Computed values

r2SCAN gives a neutral Ga vacancy in Fe3GaSn2 in P6/mmm (36-atom cell) an average outward displacement of the defect's nearest neighbors of 0.007 Å and a maximum host-atom displacement of 0.018 Å.

r2SCAN-L predicts that the point defect Rh<sub>S</sub><sup>0</sup> (next to 1 Ir and 3 Rh) in iridium rhodium sulfide IrRh<sub>5</sub>S<sub>8</sub> in I-4m2 (28-atom host supercell) has a calculated ε(lowest unoccupied) − ε(highest occupied) of 0.000 eV.